Formula	Symmetry	Method	Remark	Enthalpy of formation [eV atom⁻¹]
Cs2HgSe2	C2/m	AM05	doubtful: it includes the strain energy of another functional's geometry	-0.99
NiRuSi3Ti	R3m	HSE	doubtful: it includes the strain energy of another functional's geometry	-0.52
MoO8V2	C2/m	GGA-PBEsol	-	-2.18
Ag2Ga2S3Se	R3m	MACE-MPA-0 (machine-learned potential)	doubtful: it includes the strain energy of another functional's geometry	-0.10
CuInSiTe4	I-4	rSCAN	doubtful: it includes the strain energy of another functional's geometry	-0.24
AgAu2CoIn2	P3m1	RPA@r²SCAN	-	0.04
AgCu2	P63/mmc	HSE	doubtful: it includes the strain energy of another functional's geometry	0.16
ordered MoS0.5Se1.5	Cm	PET-OMat-S (machine-learned potential)	doubtful: it includes the strain energy of another functional's geometry	-0.59
CdNZnZr4	P-1	MACE-MPA-0 (machine-learned potential)	-	-0.64
Zr2IrNi	Amm2	RPA@r²SCAN	-	-0.67
B7NP6	R3m	vdW-DF2	doubtful: it includes the strain energy of another functional's geometry	-0.30
Ca4Au4Si3Ge	R3	LDA	-	-0.66
HfTe4W	Cm	SevenNet-0 (machine-learned potential)	doubtful: it includes the strain energy of another functional's geometry	-0.43
Al3CuRh4	R-3m	r²SCAN	-	-0.93
LaCuZn2Si	Imm2	vdW-DF-cx	doubtful: it includes the strain energy of another functional's geometry	-0.44
Au2Ca4O	P21/m	r²SCAN	-	-1.33